First-principles data

formula & case & theory & e²qQ/h for ⁶⁹Ga [MHz] & net unpaired spin inside the atomic Voronoi polyhedron [electrons] \\
\hline
wurtzite gallium(III) nitride & sodium atom occupying a gallium lattice site (NaGa), charge +1, spin 3/2, about C3v symmetry, nucleus: Ga with 4 N at 1.94 to 2.01 Å, 4.95 Å from the atom with the most spin & r2SCAN on HSE06 geometries & 13.7 & -0.001 \\